1. the gas-phase dissociative electron attachment e⁻ + TiF4 → TiF3⁻ + F: CCSD(T)//ωB97X-D3(BJ) (remark: not checked against measurements; spin-contaminated) thermodynamic threshold energy at 0 K 4.78 eV
2. the gas-phase dissociative ionization e⁻ + GeH3(NMe2) → GeH3 + NMe2⁺ + 2 e⁻: PBE0-D3(BJ)//ωB97X-D3(BJ) (remark: not checked against measurements; a ground state's spin is unsure; the ion is taken intact, though it has a lower isomer) thermodynamic threshold energy at 0 K 11.56 eV
3. process SnF₂Cl(g) + e⁻ → SnF₂(g) + Cl⁺(g) + 2e⁻: PBE0-D3(BJ)//ωB97X-D3(BJ) (remark: not checked against measurements) thermodynamic threshold energy at 0 K 14.62 eV
4. the gas-phase ion-pair formation e⁻ + [Al(NMe2)3]2 → Al(NMe2)3⁺ + Al(NMe2)3⁻ + e⁻: ωB97M-V//ωB97X-D3(BJ) (remark: not checked against measurements) thermodynamic threshold energy at 0 K 9.95 eV
5. gas-phase dissociative electron attachment e⁻ + PH2(NEt2) → PH(NEt2)⁻ + H: r2SCAN-D4//ωB97X-D3(BJ) (remark: not checked against measurements) thermodynamic threshold energy at 0 K 2.30 eV
6. gas-phase ion-pair formation e⁻ + MoO2Cl2(NHMe2) → MoO2Cl(NHMe2)⁺ + Cl⁻ + e⁻: PBE0-D3(BJ)//ωB97X-D3(BJ) (remark: not checked against measurements) thermodynamic threshold energy at 0 K 6.97 eV
7. gas-phase ion-pair formation e⁻ + ZnMe(tBu) → Zn(tBu)⁺ + CH3⁻ + e⁻: PBE0-D3(BJ)//ωB97X-D3(BJ) (remark: not checked against measurements) thermodynamic threshold energy at 0 K 9.48 eV
8. the gas-phase dissociative electron attachment e⁻ + RhOBr → RhO⁻ + Br: CCSD(T)//ωB97X-D3(BJ) (remark: not checked against measurements; some of this molecule's thresholds have a large triples correction; spin-contaminated) thermodynamic threshold energy at 0 K 1.26 eV
9. gas-phase dissociative ionization e⁻ + InMeCl2 → InCl2⁺ + CH3 + 2 e⁻: CCSD(T)//ωB97X-D3(BJ) (remark: not checked against measurements) thermodynamic threshold energy at 0 K 10.82 eV
10. reaction WO₂F₂(g) + e⁻ → WO₂F⁺(g) + F⁻(g) + e⁻: PBE0-D3(BJ)//ωB97X-D3(BJ) (remark: not checked against measurements) thermodynamic threshold energy at 0 K 12.55 eV
11. reaction SiH₂BrI(g) + e⁻ → SiHBrI⁺(g) + H⁻(g) + e⁻: CCSD(T)//ωB97X-D3(BJ) (remark: not checked against measurements) thermodynamic threshold energy at 0 K 10.50 eV
12. gas-phase DEA pathway from PH₂(NH₂) to the fragment anion NH₂⁻ and its neutral counterpart PH₂: r2SCAN-D4//ωB97X-D3(BJ) (remark: not checked against measurements) thermodynamic threshold energy at 0 K 2.42 eV